Computed values

According to transition-state theory on HSE06-D3(BJ)//r2SCAN+rVV10, the reaction O-H* + ZnEt2 → O-ZnEt* + C2H6 (first ligand exchange) on hydroxylated monoclinic HfO2(-111) with 2.3 singly coordinated (terminal) OH, 2.3 bridging OH and 2.3 H2O per nm² (A = 1.31 nm² per surface cell) (remark: r2SCAN+rVV10 missed its lab check on barriers; other bonds change too) has a log10 k (s⁻¹) for barrier crossing from the adsorbed state, 100 °C of 6.6, a log10 k (s⁻¹) for barrier crossing from the adsorbed state, 200 °C of 8.1, a log10 k (s⁻¹) for barrier crossing from the adsorbed state, 300 °C of 9.1 and a log10 k (s⁻¹) for barrier crossing from the adsorbed state, 400 °C of 9.8.